First-principles data

Q: What does r2SCAN give for MgTl2Cl4 in C2/m?
A: The mean high-frequency relative permittivity is 3.709 and the mean long-wavelength refractive index is 1.926.

Experimentally, Al2SiO5 (sillimanite, Pnma) has a refractive index of 1.65 (average over directions).
Task: estimate the r2SCAN+D3(BJ) result for Al2SiO5 in Cmcm.
Answer: mean high-frequency relative permittivity 2.942 and mean long-wavelength refractive index 1.715

Q: What does r2SCAN+D3(BJ) give for NaScBi2O6 in R3 (ε_biax = +3% in the (0001) plane) (remark: doubtful)?
A: The mean high-frequency relative permittivity is 6.258 and the mean long-wavelength refractive index is 2.502.

Q: What does PBEsol give for LaYO2H2 in P-4m2 (m/n superlattice, m = 2, n = 2)?
A: The mean high-frequency relative permittivity is 4.997, the mean long-wavelength refractive index is 2.235 and the birefringence (ne − no) is 0.006.